Computed values

Compound	Space group	System	Theory	Remark	Result
Cu2O(100) with 5.6 bridging OH per nm² (a model of copper's native oxide)	-	reaction [C2H5O]* + Ru(tmm)(CO)3 → [C2H5O]Ru(tmm)(CO)2* + CO (Ru(tmm)(CO)3 = tricarbonyl(trimethylenemethane)ruthenium) at a full inhibitor layer of ethanol (bound by EtOH + OH* → C2H5O* + H2O; 5.6 per nm²), less one molecule per cell,, 1.43 nm² cell	r2SCAN+rVV10	not checked against measurements; a surface atom is drawn up, over an unknown barrier	E(adsorbed products) − E(separated reactants) 1.53 eV; net reaction energy with reactants and products at infinite separation 2.88 eV
the reaction Si3H8* + Br* → SiH3SiH2SiH2* + HBr* on Si-terminated NbSi2(10-12)	-	-	rev-vdW-DF2	this method missed its lab check; only an estimate, as no saddle converged	activation barrier with respect to the separately adsorbed reactants 1.54 eV
adsorbed Cu monomer on Co(0001) with a quarter monolayer of Cu alloyed into the top layer	-	-	r2SCAN+rVV10	not checked against measurements; the added element's arrangement is assumed	hopping barrier along the easiest diffusion direction 0.208 eV
rock-salt TiC	No. 225	Cl replacing C (ClC)	RPBE	not checked against measurements	defect relaxation volume 11.1 Å^3; dE_f/dε for biaxial strain in the (001) plane, tension positive -248 meV/%; formation energy change per unit tensile strain under [100] uniaxial stress -100 meV/%
Cu	Fm-3m	cleavage through a sheet of Pd on Cu sites in the (111) plane, 4.52 Pd per nm² or 1 per 4 primitive cells of the plane, neutral cell, cut between atomic planes 2.06 Å apart	PBEsol on rescaled r2SCAN geometries	not checked against measurements	Griffith work of fracture after relaxation (both fracture surfaces together) 3.22 J m-2
clean Mo(110)	-	one impact of a neutral 25 eV F atom, incident along the normal, aimed at a point 0.1 Å from the highest Mo atom, on a line that passes 0.10 Å from Mo at the top and 1.47 Å from Mo 2.1 Å below the top, slab at 0 K	r2SCAN molecular dynamics	not checked against measurements; one trajectory, not a mean	residual broken-bond count in the slab 0.00
the aqueous cleavage of the Si-N bond of Si(NH2)3-NHSiH3 (a cluster model of silicon nitride) by F⁻ with NH4⁺	-	3 further explicit waters, etchant at 1 mol/L, its parts already together, associative path	ωB97M-V/SMD//B3LYP-D4	this method missed its lab check	relative electronic energy of the product complex (separated reactants set to zero) -103.4 kJ mol⁻¹
initially clean beta-Si$_{3}$N$_{4}$(10$\bar{1}$0) after adsorption of 4.5 × 10¹⁴ HCl molecules/cm²	-	1.32 nm² cell	HSE06//r2SCAN+rVV10	a rebuilt layer, which a real surface needn't reach	E$_{v}$ of the slab's upper half relative to E$_{vac}$ -6.85 eV; E$_{LUMO}$ − E$_{vac}$ for the upper half of the slab -1.29 eV
Ge_BV_N in an unsupported honeycomb BN monolayer (h-BN)	-	-	rev-vdW-DF2	the conduction band edge is a weakly bound state; such values missed their lab check	(2+/+) defect level below the bottom of the conduction band 6.02 eV; (+/0) defect level below the bottom of the conduction band 4.40 eV; (0/-) defect level below the bottom of the conduction band 0.41 eV
GaN (P63mc) with S on 2.78% of the N sites (1.2×10²¹ cm⁻³)	-	periodic array of neutral dopants, at the undoped r2SCAN lattice, no spin-orbit coupling	LAK on r2SCAN geometries	not checked against measurements	host-core-aligned shift of the valence band maximum (VBM) with doping -0.042 eV; valence-band-edge spectral weight after doping 98 %; S contribution to the valence band maximum 1.3 %; ΔE$_{C}$ on doping (host-core aligned) -0.016 eV; Bloch character retained by the conduction band edge 98 %; proportion of the CBM wavefunction residing on S 0.9 %
gas-phase reaction SiBr(CH3)3 → Si(CH2)(CH3)2 + HBr	-	-	rev-vdW-DF2//PBE0-D3(BJ)	not checked against measurements	enthalpy of reaction at 298 K 302.5 kJ mol⁻¹
amorphous phase of In-Ga-Zn-O with 4:1:1 cation stoichiometry	-	Zn atom (bonded to 4 O; 2.71 Å from the defect) at an O vacancy holding two H (charge +2; as one H on metal and a hydroxyl; the missing O was bonded to 3 In and 1 Ga; nearest metals In at 2.2 Å, In at 2.2 Å, In at 2.3 Å, Ga at 2.4 Å and In at 3.1 Å)	HSE06 on r2SCAN geometries	such values missed their lab check; a learned potential made the glass	⁶⁷Zn NQCC (C_Q) 15.8 MHz
thermal ALD of NiSi2 on Si-terminated NiSi2(111) from Ni(CH2CHCH2)2, then Si2H6	-	doses: 10 Pa for 2 s then 100 Pa for 10 s, with 5 s purges	a mean-field microkinetic model on rev-vdW-DF2 (worse than guessing on published processes)	this model missed its lab check; growth from the precursor alone may be false; the model has no sink for the precursor's carbon, so any that stays limits growth; saturation is unsure, as dense layers rebuild the surface; self-limited growth, off the film's composition; the amount may depend on the film's assumed reach	net GPC (Ni, 100 °C) 8.4 atoms/nm²; net GPC (Si, 100 °C) 8.5 atoms/nm²
reaction SF$_{4}$Cl(g) → SF$_{3}$Cl(g) + F(g)	-	-	B2GP-PLYP-D3(BJ)//ωB97X-D3(BJ)	not checked against measurements	bond dissociation energy at 0 K 1.81 eV
surface reaction RuH* + H* = Ru* + H$_{2}$* on the (0001) facet of Ru	-	-	RPBE//rev-vdW-DF2	-	activation barrier with respect to the separately adsorbed reactants 0.60 eV
gas-phase ion-pair formation e⁻ + Nb(O)Me → NbO⁺ + CH3⁻ + e⁻	-	-	PBE0-D3(BJ)//ωB97X-D3(BJ)	not checked against measurements	thermodynamic threshold energy at 0 K 9.84 eV
the reaction HN(CH3)2* → N(CH3)2* + H* on Si-terminated tetragonal MoSi2(112) precovered with 2.4 N(CH3)2 per nm²	-	1.24 nm² cell	rev-vdW-DF2	not checked against measurements	ΔE of reaction with adsorbates at infinite separation -0.16 eV
CCHCHCHCHC(ads) on TiSi(210) (Si-term., b < c < a)	-	-	rev-vdW-DF2	-	Bader charge on the adsorbate (net) -2.83 e; adsorption-induced work function change at a coverage of one adsorbate per 0.97 nm² -0.18 eV; ω$_{max}$ of the adsorbate (harmonic) 3062 1/cm
amorphous Ta$_{2}$O$_{5}$ with 4.7 OH per 100 Å² of surface	-	reaction O-H* + Hf(NMe2)4 → O-Hf(NMe2)3* + HNMe2 (Hf(NMe2)4 = tetrakis(dimethylamido)hafnium) at a full inhibitor layer of trimethoxy(propyl)silane (bound by Si(nPr)(OMe)3 + H* → SiC5H13O2* + CH4O; 1.6 per nm²), less one molecule per cell,, 1.27 nm² cell	HSE06-D3(BJ)//r2SCAN+rVV10	not checked against measurements; a higher saddle may lie on the way; an unconfirmed saddle; one patch of a glass that a learned potential made; the slab has a lower form	transition-state energy relative to the separated reactants -1.42 eV
amorphous In-Ga-Zn oxide (In:Ga:Zn = 3:2:1)	-	Ga atom (neighbours O at 1.85, 1.86 and 1.86 Å; nearest metal In at 2.89 Å; 1.96 Å from the defect) with the most spin in its sphere at an O vacancy holding one H (charge 0; as H on metal; the missing O was bonded to 1 In, 2 Ga and 1 Zn; nearest metals In at 1.8 Å, Ga at 2.0 Å, Zn at 2.2 Å, Ga at 2.5 Å and Ga at 3.5 Å)	LAK on r2SCAN geometries	not checked against measurements; a learned potential made the glass; it may ionize in a larger cell; the isotropic part lacks core polarization; this form is never the stable one in HSE06	A$_{iso}$(⁶⁹Ga) 1294 MHz; ⁶⁹Ga hyperfine tensor eigenvalue closest to zero 1237 MHz; principal ⁶⁹Ga hyperfine coupling constant of intermediate magnitude 1238 MHz; principal value of A(⁶⁹Ga) with the largest magnitude 1407 MHz
gas-phase electron–(CF$_{3}$)$_{2}$CO collision process yielding the CF$_{3}$C(O)CF$_{2}$⁺ fragment ion, a neutral F atom and 2 free electrons	-	parent molecule: hexafluoroacetone	B2GP-PLYP-D3(BJ)//ωB97X-D3(BJ)	this method's mean absolute error is over its lab check's limit	thermodynamic threshold energy at 0 K 14.19 eV
a free-standing (112) film of 10 cation layers cut from tetragonal (P42/nmc) Hf0.5Zr0.5O2	-	indexed on a 3.6 × 3.6 × 5.2 Å cell, Hf and Zr in alternate planes, bare	r2SCAN+rVV10	the same calculation in HSE06 missed its lab check; it may have no barrier to the lower form; only metastable; the k-mesh can miss a band edge	E$_{vac}$ − E$_{VBM}$(bulk) averaged over both surfaces 7.21 eV
Ca-Zr co-doped wurtzite AlN with 16.7% Ca and 16.7% Zr on the cation sites	-	stress-free, one quasi-random Al32Ca8Zr8N48 cell, uniform polarization reversal through the layered hexagonal structure	HSE06 on r2SCAN+rVV10 geometries	-	theoretical electronic band gap (at the transition state) 1.73 eV
the gas-phase reaction HfCl3(NHtBu) → HfCl3 + NHtBu	-	-	r2SCAN-D4//PBE0-D3(BJ)	not checked against measurements	bond dissociation enthalpy, ΔH_298 413.4 kJ mol⁻¹
aqueous cleavage of the Si-O bond of Si(OH)2-O in the ring Si(OH)2O(SiH2O)3 (a cluster model of SiO2) by water (helped by H3PO4)	-	3 further explicit waters, etchant at 1 mol/L, associative path	r2SCAN-D4/SMD//B3LYP-D4	this method missed its lab check; in ωB97M-V/SMD it lies below a neighboring minimum, so is no barrier from that side	Gibbs free energy difference ΔG at 25 °C of transition state 1 (Si-O formation accompanied by H transfer) with respect to the sum of the isolated reactants 68.5 kJ mol⁻¹; Gibbs free energy of the second transition state (H transfer) relative to the separated reactants at 25 °C 74.1 kJ mol⁻¹
amorphous In-Ga-Zn oxide (In:Ga:Zn = 1:1:2)	-	O atom (bonded to 4 Zn at 1.90 to 1.97 Å), defect-free, quenched sample 3	LAK on r2SCAN geometries	such values missed their lab check; a learned potential made the glass	C_Q (e²qQ/h) of ¹⁷O -2.56 MHz
pseudomorphic Ag film on Rh(110)	-	-	rev-vdW-DF2	the same calculation in r2SCAN+rVV10 missed its lab check on wetting	incremental formation energy per atom of layer 1 vs. unstrained bulk metal (negative values indicate wetting) -0.48 eV; differential formation energy per atom of monolayer 2 (reference: unstrained bulk metal) -0.01 eV; differential formation energy per atom of monolayer 3 (reference: unstrained bulk metal) 0.05 eV; change in surface energy on adding the first monolayer, relative to the bulk metal -0.75 J m-2; cohesive energy per atom of the first monolayer on the substrate, including film–substrate bonding, vs. free atoms (positive = bound) 3.24 eV; subsurface burial energy of the first monolayer, per atom (negative if burial is favored) 1.30 eV
InGaZnO$_{4}$ in a low-density amorphous state at 4.75 g/cm³	-	O atom (bonded to 2 In, 1 Ga and 1 Zn; 2.71 Å from the defect) at an O vacancy (charge 0; the missing O was bonded to 2 Ga and 1 Zn; nearest metals Ga at 2.1 Å, Ga at 2.4 Å, Zn at 2.6 Å, In at 3.6 Å and In at 3.6 Å)	r²SCAN	such values missed their lab check; a learned potential made the glass	C_Q (e²qQ/h) of ¹⁷O -3.66 MHz; quadrupolar asymmetry parameter η$_{Q}$ 0.78
the gas-phase ligand exchange TaCl5 + Al(C2H5)3 → Ta(C2H5)Cl4 + Al(C2H5)2Cl	-	-	ωB97X-D3(BJ)	-	Ta–Cl interatomic distance for the bond that reacts in the first reactant 2.27 angstrom; BO_Mayer(Ta–Cl) of the reacting bond in reactant 1 1.22; Hirshfeld charge of Ta in the first reactant 0.61 e; second reactant's reacting Al–C bond length 1.96 angstrom; Mayer bond order (MBO) of the reactive Al–C bond in the second reactant 1.03; Hirshfeld charge of the aluminum atom in the second reactant 0.57 e
unsupported 6-cation-layer HfO$_{2}$ (100) slab cleaved from the antipolar Pbca phase	-	indexed on a 10.0 × 5.2 × 5.0 Å cell, with 2 × (O replaced by NH) on each face per 26 Å² cell	r2SCAN+rVV10	not checked against measurements	average nearest-neighbour bond length in cation plane 1 counted inwards from the surface (mean of upper and lower faces) 2.094 angstrom; average nearest-neighbour bond length in cation plane 2 counted inwards from the surface (mean of upper and lower faces) 2.137 angstrom; average nearest-neighbour bond length in cation plane 3 counted inwards from the surface (mean of upper and lower faces) 2.134 angstrom
Cl⁻ + Nb channel in DEA to gaseous NbCl	-	-	PBE0-D3(BJ)//ωB97X-D3(BJ)	not checked against measurements	thermodynamic threshold energy at 0 K 0.94 eV
amorphous phase of In-Ga-Zn-O with 1:2:1 cation stoichiometry	-	O atom (bonded to 1 In, 1 Ga and 1 Zn; to 1 In, 2 Ga and 1 Zn without the defect; 2.09 Å from the defect) at interstitial H (charge +1; as a hydroxyl; nearest metals Zn at 2.4 Å, In at 2.6 Å, In at 2.6 Å, Ga at 2.9 Å and Ga at 3.0 Å)	HSE06 on r2SCAN geometries	such values missed their lab check; a learned potential made the glass	C_Q (e²qQ/h) of ¹⁷O 4.61 MHz